Computed values

formula, space group, case, method, remark, result
wurtzite AlN, P63mc, "Li on Al's site, charge 0, spin 1, about Cs symmetry, nucleus: Al with 4 N at 1.87 to 1.89 Å, 1.89 Å from the atom with the most spin, mean of 2 alike", PBEsol on HSE06 geometries, "the sign means little, as η is near 1", ²⁷Al CQ -3.31 MHz
β-silicon nitride, "P6_3/m, No. 176", "Si-Mg pair (Si_N–Mg_Si), charge -2, spin 1/2, on the N site with 3 Si at a mean 1.74 Å, about Cs symmetry, nucleus: N with 2 Si at 1.65 to 1.66 Å and 1 Mg at 1.95 Å, 2.8 Å from the atom with the most spin, mean of 2 alike", r²SCAN on HSE06 geometries, -, ¹⁴N nuclear quadrupole coupling constant 1.46 MHz; spin-up minus spin-down electron count in the atom's Voronoi cell 0.054 electrons